{"compound": "dehydrated amorphous SiO2 with 1.4 free OH groups per nm² and strained, exposed Si atoms", "system": "reaction O-H* + AsH3 → O-AsH2* + H2, 1.45 nm² supercell", "method": "r2SCAN+rVV10", "remark": "not checked against measurements; one patch of a glass that a learned potential made; the slab has a lower form", "reaction energy from the separated reactants to the adsorbed products [eV]": 0.20, "reaction energy from the separated reactants to the separated products [eV]": 0.23, "byproduct desorption energy, E_des [eV]": 0.03}
{"compound": "bare Co(0001) surface", "system": "reaction SiMe3(NMe2) → SiMe3* + NMe2* (SiMe3(NMe2) = (dimethylamino)trimethylsilane), 0.84 nm² supercell", "method": "RPBE//r2SCAN+rVV10", "remark": "not checked against measurements", "reaction energy from the separated reactants to the adsorbed products [eV]": 0.86}
{"compound": "H2O2_ad → 2 OH_ad on Cu(111)", "method": "RPBE//rev-vdW-DF2", "remark": "not checked against measurements", "surface reaction energy ΔE, each adsorbate in its own cell [eV]": -2.69}
{"compound": "bare amorphous HfO2", "system": "ligand transfer O* + NbF5 → O-NbF4* + F*, which hands F to a top Hf atom (originally bonded to 5 O), 1.19 nm² cell", "method": "r2SCAN+rVV10", "remark": "not checked against measurements; one patch of a glass that a learned potential made", "reaction energy with the separated reactants as the zero of energy [eV]": -3.46}
{"compound": "amorphous Al2O3 with 7.2 OH per nm²", "system": "reaction [C4H9O3P]H* + MoF6 → [C4H9O3P]MoF5* + HF at a full inhibitor layer of butylphosphonic acid (bound by BuPO3H2 + OH* → PC4H10O3* + H2O; 5.4 per nm²), less one molecule per cell,, 1.11 nm² cell", "method": "rev-vdW-DF2//r2SCAN+rVV10", "remark": "not checked against measurements; one patch of a glass that a learned potential made; the reference layer relaxed to a lower form; the slab has a lower form", "reaction energy from the separated reactants to the separated products [eV]": -0.38}
{"compound": "amorphous Si3N4 surface with 4.3 F/nm² and 4.3 NH/nm²", "system": "etch step (*N)2SiF2 + CH3F(g) → (*N)SiF3 + *N(CH3) (CH3F breaking the Si-N back bond; once the site has reacted with 1 HF), cleavage of the 1.72 Å bond of the Si initially coordinated by F at 1.58 and 1.58 Å and N at 1.72 and 1.74 Å, cell area 1.16 nm²", "method": "RPBE//r2SCAN+rVV10", "remark": "not checked against measurements; its edge-sharing tetrahedra may be unusually reactive; one patch of a glass that a learned potential made; one site of one small amorphous model; the surface is metastable, as it has a lower form", "product energy minus the sum of the isolated reactant energies [eV]": -0.33}
{"compound": "Re(0001) + 8.6 F nm⁻² (terrace)", "system": "etch step *ReF5 + *F → ReF6(g) (the Re is an adatom, and takes F from the terrace), 1.05 nm² surface cell", "method": "r2SCAN+rVV10", "remark": "not checked against measurements; the open-shell product is less sure", "ΔE to the separated products [eV]": 3.41, "reaction energy of the product desorption step [eV]": 1.95, "E_des (from the most stable adsorbed form found) [eV]": 2.05}
{"compound": "otherwise bare Si0.5Ge0.5(001)-2×1 surface, biaxially strained by −2.0% to match the in-plane lattice of Si", "system": "reaction Cl* + H* → HCl(g) (recombinative desorption) at the two atoms of one dimer (Si-Cl and Si-H), 2.36 nm² surface cell", "method": "RPBE//r2SCAN+rVV10", "remark": "not checked against measurements; one random arrangement of the alloy", "reaction energy including product desorption [eV]": 2.20}
{"compound": "dissociation of adsorbed CCO into adsorbed C2 and O on Ir(211)", "method": "r2SCAN+rVV10//rev-vdW-DF2", "remark": "not checked against measurements", "surface reaction energy ΔE, each adsorbate in its own cell [eV]": -0.51}
{"compound": "NbBr* dissociation to Nb* and Br* on the Si-terminated NbSi2(10-12) surface", "method": "optB88-vdW//rev-vdW-DF2", "remark": "this method puts whole depositions too far uphill; the surface itself rearranges", "surface reaction energy ΔE, each adsorbate in its own cell [eV]": 0.78}
{"compound": "the reaction SiBrI* → SiBr* + I* on Si-terminated TiSi(210) (axes b < c < a)", "method": "RPBE//rev-vdW-DF2", "remark": "not checked against measurements", "surface reaction energy ΔE, each adsorbate in its own cell [eV]": 0.15}
{"compound": "CH3C* dissociation to CH2C* + H* on Si-terminated PtSi(011) (cell axes ordered b < a < c)", "method": "rev-vdW-DF2", "remark": "not checked against measurements; the surface itself rearranges", "surface reaction energy ΔE, each adsorbate in its own cell [eV]": -0.02}
{"compound": "Zn2SiO4 glass", "system": "reaction Si-O + HF → Si-F + H-O of one molecule with one Si-O bond, one representative site: d(Si–O) = 1.63 Å, attacked Si neighbors 4 O, leaving O neighbors 1 Si + 2 Zn, ∠Si–O–X = 122°, 129° from this bond", "method": "rev-vdW-DF2 on r2SCAN+rVV10 geometries", "remark": "the same calculation in r2SCAN+rVV10 missed its lab check on reaction energies; a learned potential made the glass; other bonds change too; the search is unsure in glasses with a metal", "Δ_rE relative to the infinitely separated molecule and glass, negative if exoergic [eV]": -0.13}
{"compound": "Cu2O(100) slab with 5.6 bridge-bonded OH per nm² (native Cu oxide model)", "system": "reaction Ru(EtCp)2 → C14H17Ru* + H* (by C-H scission, and then H2O leaves to the gas; Ru(EtCp)2 = bis(ethylcyclopentadienyl)ruthenium) at a full inhibitor layer of (dimethylamino)trimethylsilane (bound by SiMe3(NMe2) + H* → SiC3H9* + C2H7N; 2.8 per nm²), less one molecule per cell,, 1.43 nm² supercell", "method": "r2SCAN+rVV10", "remark": "not checked against measurements", "reaction energy from the separated reactants to the adsorbed products [eV]": 0.24, "reaction energy from the separated reactants to the separated products [eV]": 0.77}
{"compound": "cyclo[CCH(O)CH2CH2CCHCH2CH]_ad → CCHCH2CHCCH2CH2CHO_ad on the (0001) surface of Ru", "method": "RPBE//rev-vdW-DF2", "remark": "not checked against measurements", "surface reaction energy ΔE, each adsorbate in its own cell [eV]": -0.53}
{"compound": "P2* → 2 P* on Al/Ir-terminated IrAl(110)", "method": "rev-vdW-DF2", "remark": "not checked against measurements; an adsorbate's atoms are at most weakly bonded to each other", "surface reaction energy ΔE, each adsorbate in its own cell [eV]": -0.06}
{"compound": "Co(CH2CHCH2)(CO)2* dissociation into Co(CO)2* and CH2CHCH2* on the Al/Co-terminated CoAl(110) surface", "method": "optB88-vdW//rev-vdW-DF2", "remark": "this method puts whole depositions too far uphill", "surface reaction energy ΔE, each adsorbate in its own cell [eV]": -0.13}
{"compound": "decomposition of the SiF adsorbate to F and Si adatoms on silicon-terminated tetragonal WSi2(112)", "method": "optB88-vdW//rev-vdW-DF2", "remark": "not checked against measurements; the surface itself rearranges", "surface reaction energy ΔE, each adsorbate in its own cell [eV]": -0.65}
{"compound": "step in which adsorbed Mo(CH2CHCHCH2)2 and adsorbed O react to give adsorbed Mo(CH2CHCHCH2) and adsorbed CH2CHCH(CH2)O on Mo(110)", "method": "rev-vdW-DF2", "remark": "this method puts whole depositions too far uphill", "surface reaction energy ΔE, each adsorbate in its own cell [eV]": 1.77}
{"compound": "monoclinic ZrO2(001) with a bridging hydroxyl coverage of 7.5 OH/nm²", "system": "reaction O-H* + Zr(NMe2)4 → O-Zr(NMe2)3* + HNMe2 (first ligand exchange), 1.07 nm² surface cell", "method": "ωB97M-V//r2SCAN+rVV10", "remark": "not checked against measurements; other bonds change too", "reaction energy from separated reactants to separated products [eV]": -3.05, "pre-desorption reaction energy, from separated reactants to adsorbed products [eV]": -3.05}
{"compound": "otherwise Cl-covered Ge(001)-2×1", "system": "reaction GeH4(g) → GeH3* + H* (dissociative adsorption) at the two atoms of one dimer (bare Ge and bare Ge), 2.56 nm² cell", "method": "RPBE//r2SCAN+rVV10", "remark": "not checked against measurements; other bonds change too; the product isn't quite the equation's", "reaction energy with the separated reactants as the zero of energy, to the product [eV]": 0.59}
{"compound": "bare W(110)", "system": "reaction SiMe3(OMe) → SiMe3* + OMe* (SiMe3(OMe) = methoxytrimethylsilane), 1.13 nm² cell", "method": "r2SCAN+rVV10", "remark": "not checked against measurements", "ΔE_rxn (separated reactants → adsorbed products, surface annealed) [eV]": -2.23}
{"compound": "the reaction Ni(EtCp)2* → Ni(cyclo[C(CHCH3)CHCHCHCH])(EtCp)* + H* on Ni(111)", "method": "rev-vdW-DF2", "remark": "this method puts whole depositions too far uphill", "surface reaction energy ΔE, each adsorbate in its own cell [eV]": -1.76}
{"compound": "the reaction H2O* + Cl* → HCl* + OH* on Si-terminated hexagonal MoSi2(10-11)", "method": "r2SCAN+rVV10//rev-vdW-DF2", "remark": "not checked against measurements", "surface reaction energy ΔE, each adsorbate in its own cell [eV]": 0.39}